Computed values

We ran r²SCAN+rVV10 on triclinic SiH3Te in P-1 and found that its splitting of the top two valence bands is 2.05 eV.
We ran r²SCAN+rVV10 on monoclinic Ga2TlRbI4 in P2/m and found that its splitting of the top two valence bands is 0.65 eV.
We ran DFT-r2SCAN on orthorhombic Ca2PbO4 (calcium orthoplumbate) in Pbam and found that its splitting of the top two valence bands is 0.23 eV.
When tetragonal URb2S4 in I4/mmm is calculated with r²SCAN+rVV10, the splitting of the top two valence bands is 0.06 eV.
When Na2Hg3S4 in Pbca is calculated with DFT-r2SCAN, the splitting of the top two valence bands is 0.00 eV.
When tetragonal ErSb2O4Cl in P4/mmm is calculated with DFT-r2SCAN, the splitting of the top two valence bands is 0.98 eV.
We ran DFT-r2SCAN on Ti3SnO8 in P2 and found that its splitting of the top two valence bands is 0.06 eV.
We ran DFT-r2SCAN on tetragonal Al2Ba2NaH11 in I4/mmm and found that its splitting of the top two valence bands is 0.82 eV.
We ran DFT-r2SCAN on monoclinic CeLi2Cs2O4 in C2/m and found that its splitting of the top two valence bands is 0.16 eV.
When monoclinic VYNaO4F in C2/m is calculated with DFT-r2SCAN, the splitting of the top two valence bands is 0.00 eV.
We ran DFT-r2SCAN on CaGeO3 in I41/a and found that its splitting of the top two valence bands is 0.00 eV.
When monoclinic MgP2O6 (magnesium metaphosphate) in C2/c is calculated with DFT-r2SCAN, the splitting of the top two valence bands is 0.04 eV.
When Na4GaBr5 in C2/m is calculated with r²SCAN+rVV10, the splitting of the top two valence bands is 1.34 eV.
We ran DFT-r2SCAN on Cu2HfS3 in P21/m and found that its splitting of the top two valence bands is 0.10 eV.
We ran DFT-r2SCAN on rhombohedral Sr2CaAs2O8 in R-3m and found that its splitting of the top two valence bands is 0.00 eV.
When triclinic Bi2NaCl7 in P-1 is calculated with r²SCAN+rVV10, the splitting of the top two valence bands is 0.02 eV.